* La4RhAg3 (space group Pmm2), -2.25% (100) biaxial strain: r2SCAN volume 27 Å³ per atom
* LaLuSc2Se6 (space group P3m1), -3% uniaxial strain along [1-100]: PBEsol volume 25 Å³ per atom
* HfCd (space group P4/nmm): SevenNet-l3i5 (machine-learned potential) volume 22 Å³ per atom
* InAl4As4Sb (space group I-4m2): PBEsol volume 25 Å³ per atom
* magnesium orthotitanate (Mg2TiO4) (space group Imma), at p = 12 GPa: HSE06 volume 10 Å³ per atom
* TiNbPd8 (space group P4/m): PBEsol volume 15 Å³ per atom
* EuMgBi2 (space group I4/mmm): HSE06 volume 31 Å³ per atom
* VMo3SSe7 (space group Pm): GFN1-xTB (tight binding) (remark: doubtful: it relaxed to a cell whose proportions differ from the given one's by over 8%) volume 19 Å³ per atom
* In2Ge5 (space group R-3m): PBEsol volume 21 Å³ per atom
* Zr4O2SbS (space group P-6m2): r2SCAN volume 16 Å³ per atom
* Nb4P5 (space group I4/m), -1% (001) biaxial strain: PBEsol volume 16 Å³ per atom
* Hf2V3Fe (space group R-3m): PBEsol volume 15 Å³ per atom